First-principles data

Cs2HgI in Cmcm, on the lattice of Cs2HgBr / r2SCAN / density of states within about 0.2 eV of the Fermi level 0.445 states/eV per atom
Ni2Te in Cmcm, +0.5% biaxial strain in the (010) plane / HSE12 / density of states within about 0.2 eV of the Fermi level 0.391 states/eV per atom
Ti4MoWC4 in Pm, (001) plane strained biaxially by -1.5% / mBEEF / density of states within about 0.2 eV of the Fermi level 0.248 states/eV per atom
PdAgZn2 in Fm-3m / AM05 / density of states within about 0.2 eV of the Fermi level 0.296 states/eV per atom / mean Fermi velocity 11.83 10⁵ m/s
VZr2 in P6/mmm / r2SCAN / density of states within about 0.2 eV of the Fermi level 0.773 states/eV per atom / mean Fermi velocity 3.143 10⁵ m/s / spin polarisation near the Fermi level 40.60 % / largest spin moment on one atom 2.056 μB
Heusler ScNi2Sn / optB86b-vdW / density of states within about 0.2 eV of the Fermi level 0.649 states/eV per atom / mean Fermi velocity 3.768 10⁵ m/s
WRuIr2 in Ama2 / HSE03+SOC (remark: doubtful) / density of states within about 0.2 eV of the Fermi level 0.336 states/eV per atom
HfZrCu2 in P4mm, in the unit cell of HfZrAg2 / vdW-DF3-opt2 / density of states within about 0.2 eV of the Fermi level 0.643 states/eV per atom / mean Fermi velocity 4.129 10⁵ m/s